Simulation summary

Within r2SCAN meta-GGA, Ga2 S4 Zn1 (space group P-42m) is found to have an average phonon frequency of the Zn atoms of 150 cm^-1, an average phonon frequency of the Ga atoms of 183 cm^-1 and an average phonon frequency of the S atoms of 270 cm^-1.

V5Sb4 (space group I4/m) was studied in r2SCAN meta-GGA, where its average phonon frequency of the V atoms equals 204 cm^-1 and its average phonon frequency of the Sb atoms equals 129 cm^-1.

Within r2SCAN+rVV10, Sc1 Se3 Y1 (space group R3) is found to have an average phonon frequency of the Y atoms of 145 cm^-1, an average phonon frequency of the Sc atoms of 196 cm^-1 and an average phonon frequency of the Se atoms of 138 cm^-1.

Al9 Ca1 Ni1 (space group P63/mmc) was studied in r2SCAN meta-GGA, where its average phonon frequency of the Ca atoms equals 115 cm^-1, its average phonon frequency of the Ni atoms equals 203 cm^-1 and its average phonon frequency of the Al atoms equals 242 cm^-1.